Calculated properties

## Mg4CdSe5 (space group P3m1)
r2SCAN meta-GGA results
density: 3.74 g/cm3
energy relative to competing phases: 2 meV atom⁻¹
cohesive energy: 3.38 eV atom⁻¹

## monoclinic CuFeAu2O4 (space group P2/m)
r2SCAN+U results
remark: the magnetic order is undecided
net magnetic moment μ: 0.00 μ_B/atom

## rhombohedral HoRh3Ge7(11-23) (space group R-3c)
r2SCAN+rVV10 results
γ_surf: 1.37 J m-2

## Mg3HfIr4 (space group P4/mmm), (113) surface
r2SCAN meta-GGA results
work function Φ: 4.25 eV

## cubic CoSbS(210) (space group P213), no spin
r2SCAN meta-GGA results
γ_surf: 1.02 J m-2

## monoclinic Sr2SiS4 (space group P21)
r2SCANh results
volume: 24.7 Å³/atom

## monoclinic Cu2In2Se3S (space group C2), temperature: 300, mass of: Se, mass: 127.6
Boltzmann equation in r2SCAN+rVV10, with Se's mass set to 127.6 results
coherence fraction κC/(κP + κC) at room temperature from r2SCAN BTE calculations with one element's mass modified: 1.40 %
four-phonon contribution to the total scattering rate of heat-carrying phonons at room temperature with one element's mass modified (BTE, r2SCAN): 18.5 %
phonon mean free path at 50% cumulative lattice thermal conductivity at room temperature (BTE, r2SCAN, one element's mass changed): 112.8 nm
κph,a (300 K, r2SCAN BTE, modified mass for one atomic species): 5.68 W/(m·K)
r2SCAN lattice thermal conductivity κ_lat in the b direction at room temperature from the Boltzmann transport equation with one element's mass altered: 5.37 W/(m·K)
r²SCAN Boltzmann transport lattice thermal conductivity κ_lat along c at room temperature with an artificial mass for one element: 5.59 W/(m·K)

## monoclinic BaSrCoN2 (space group C2/m), temperature: 300
HSE06 hybrid DFT results
remark: without scattering by spins, k-mesh untested
lattice contribution to the thermal conductivity at room temperature, maximum over all directions (Boltzmann transport, HSE06): 4.08 W/(m·K)
isotropic average of κl at room temperature in the absence of isotopic disorder (HSE06 Boltzmann transport calculation): 3.38 W/(m·K)
a-axis lattice thermal conductivity at room temperature (BTE, HSE06): 2.63 W/(m·K)
phononic thermal conductivity κph parallel to the crystallographic b axis at room temperature from the BTE at the HSE06 level: 3.50 W/(m·K)
lattice thermal conductivity along the c axis at room temperature (BTE, HSE06): 3.12 W/(m·K)

## tetragonal Sc2O(100) (space group I41/amd)
r2SCAN meta-GGA results
γ_surf: 1.29 J m-2

## orthorhombic Ba5In4Sb6 (space group Pmmn)
r2SCAN+rVV10 results
ΔHf: -0.95 eV atom⁻¹

## triclinic AgFeV2O7 (space group P-1), temperature: 300, mass of: Ag, mass: 23.0
Boltzmann equation in r2SCAN+U, with Ag's mass set to 23 results
remark: without scattering by spins
directionally averaged κL at room temperature from the r2SCAN+U phonon BTE with one element's mass altered: 2.17 W/(m·K)
phonon thermal conductivity κph in the best heat-conducting direction at room temperature with the mass of one atomic species altered (Boltzmann transport, r2SCAN with a Hubbard U correction): 2.33 W/(m·K)
lattice thermal conductivity along the least conductive direction at room temperature (BTE, r2SCAN+U, atomic mass of one element modified): 2.01 W/(m·K)
ratio of κph in the most conductive direction to that in the least conductive at room temperature with one element assigned a different mass (BTE, r2SCAN with Hubbard U): 1.16
average κL without isotope scattering at room temperature (r2SCAN+U BTE, one element's mass changed): 2.18 W/(m·K)
a-axis lattice thermal conductivity at room temperature (BTE, r2SCAN+U, atomic mass of one element modified): 2.20 W/(m·K)

## A15 Ti3Hg (space group Pm-3n)
r2SCAN meta-GGA results
current spin polarization (I_maj − I_min)/(I_maj + I_min): 0.00 %
lowest intraband plasma frequency over all polarization directions: 2.27 eV
ħω_p (largest principal component): 2.27 eV
electron mean free path–resistivity product λρ_0: 19.7 10⁻¹⁶ Ω m²
ρλ along the best axis: 19.7 10⁻¹⁶ Ω m²
highest ρλ among the transport axes: 19.7 10⁻¹⁶ Ω m²